{"compound": "Mg3 Rh4 V1(101̄0) slab", "space_group": "R3̄m, No. 166", "system": "thickness t = 6.2 Å", "method": "PBEsol", "surface energy [J/m²]": 2.08}
{"compound": "Co5 Ni2(001) slab", "space_group": "C2/m, No. 12", "system": "thickness t = 5.4 Å", "method": "AM05", "remark": "doubtful: it includes the strain energy of another functional's geometry", "surface energy [J/m²]": 3.33}
{"compound": "perovskite SrIrO3", "space_group": "Pnma", "system": "(100) surface, 11.2 Å film", "method": "r²SCAN+SOC", "remark": "doubtful: it includes the strain energy of another functional's geometry", "surface energy [J/m²]": 1.43}
{"compound": "C40 TiSi₂(112̄0) slab", "space_group": "P6₂22, No. 180", "system": "thickness t = 3.9 Å", "method": "PBEsol", "surface energy [J/m²]": 2.01}